First-principles data

Sc3CS2 [Immm], (001) surface, ending in S over Sc
functional: r2SCAN
work function Φ: 3.12 eV

Mn3RhN antiperovskite(100) surface, Mn2N-terminated, with MnRh beneath
functional: r2SCAN
work function Φ: 3.61 eV

Ag1 Gd1 Si1(11-21) surface [P-62m, no. 189], AgSi-terminated, with Gd beneath
functional: r2SCAN
work function Φ: 3.76 eV

Co5PtS8 [F-43m], (111) surface, ending in half a plane of Co over Co and 3 S
functional: r2SCAN
work function Φ: 4.84 eV

Ba1 Pt2(111) surface [Fd-3m, no. 227], terminated by half a plane of Pt, with Ba beneath
functional: r2SCAN
work function Φ: 2.42 eV

Y8C3N [R-3m], (0001) surface, ending in 4 Y over C3N
functional: r²SCAN+rVV10
work function Φ: 3.82 eV

SrIn [Fdd2], (111) surface, ending in half a plane of In over Sr and In
functional: r2SCAN
work function Φ: 2.84 eV

Ca1 Co2 Si2(101) surface [I4/mmm, no. 139], Si-terminated, with Co beneath
functional: r2SCAN
work function Φ: 4.67 eV

Nb6 Zn7(10-11) surface [R-3m, no. 166], terminated by half a plane of Zn, with 2 Zn beneath
functional: r2SCAN
work function Φ: 4.40 eV

Cu2 Se1 Sn1 Te3 Zn1(001) surface [Cm, no. 8], terminated by half a plane of Cu, with TeSe beneath
functional: r²SCAN+rVV10
work function Φ: 4.79 eV

Al1 Mn2 V1(111) surface [Fm-3m, no. 225], terminated by half a plane of Mn, with V beneath
functional: r2SCAN
work function Φ: 3.87 eV

C1 N2 Ti6(100) surface [P42/mnm, no. 136], terminated by 3 Ti, with CN2 beneath
functional: r2SCAN
work function Φ: 3.24 eV

Zr3Ru4Sb [R-3m], (10-11) surface, ending in half a plane of Sb over Ru
functional: r2SCAN
work function Φ: 3.91 eV

cubic perovskite SRO(210) surface, RuO2-terminated, with SrO beneath
functional: r2SCAN
work function Φ: 5.01 eV
experiment: SrRuO3 (perovskite, Pnma): work function 5.2 eV

GeMoO4 [I41md], (101) surface, ending in O over MoO2
functional: r2SCAN
work function Φ: 5.25 eV

copper palladium nitride (PdCu3N) [Pm-3m, no. 221], (111) slab, PdCu3-terminated, with N beneath
functional: r2SCAN
work function Φ: 5.03 eV

Ru1 Si2 Ti1 Y1(001) surface [I-4m2, no. 119], terminated by half a plane of Y, with Si beneath
functional: r2SCAN
work function Φ: 2.94 eV

Heusler Cu2TiIn [Fm-3m], (110) surface, ending in Cu2TiIn over Cu2TiIn
functional: r2SCAN
work function Φ: 4.70 eV

Co1 In3 Y8(10-11) surface [P63mc, no. 186], Co-terminated, with YIn beneath
functional: r2SCAN
work function Φ: 3.47 eV

Hf1 N2 Zr1(10-11) surface [P63/mmc, no. 194], Zr-terminated, with N and Hf beneath
functional: r2SCAN
work function Φ: 3.16 eV

Ge2 Mn2 U1(101) surface [I4/mmm, no. 139], Mn-terminated, with Ge beneath
functional: r2SCAN
work function Φ: 4.66 eV

Nb8 O14 Sr1(100) surface [Pbam, no. 55], terminated by 3 O (out of 4 O), with O (out of 4 O), 4 Nb, SrO6, 4 Nb, 4 O and 4 O beneath
functional: r2SCAN
work function Φ: 5.20 eV

Fe1 Nb4 Ta5(100) surface [P4/mmm, no. 123], Nb4Fe-terminated, with 5 Ta beneath
functional: r2SCAN
work function Φ: 3.56 eV

Ni4 Pd1 Ta1(100) surface [F-43m, no. 216], terminated by half a plane of Pd, with 2 Ni beneath
functional: r2SCAN
work function Φ: 4.85 eV

Ir1 O4 Ru1(100) surface [I41md, no. 109], O-terminated, with RuIrO2 beneath
functional: r2SCAN
work function Φ: 5.68 eV

VCo2Ni [R-3m], (01-12) surface, ending in 2 Co over VNi
functional: r2SCAN
work function Φ: 4.81 eV

Ca3Cu4Si4 [Immm], (114) surface, ending in Si over Si and CaCu
functional: r2SCAN
work function Φ: 3.83 eV

T-phase Mg3Mn2Al18(111) surface, terminated by 3 Al, with Mg3Mn beneath
functional: r2SCAN
work function Φ: 4.13 eV

P2 Se3 Te1 Y6(001) surface [C2/m, no. 12], Te-terminated, with Y beneath
functional: r2SCAN
work function Φ: 4.13 eV

Zr5Pd9P7 [Amm2], (102) surface, ending in Pd2P4 over 2 Zr
functional: r2SCAN
work function Φ: 4.44 eV

As1 La4 S3(101) surface [I4/mmm, no. 139], terminated by half a plane of LaS, with LaS and LaAs beneath
functional: r²SCAN+rVV10
work function Φ: 2.09 eV

Si1 Te2 Y3(011) surface [Immm, no. 71], Y-terminated, with Si beneath
functional: r²SCAN+rVV10
work function Φ: 2.82 eV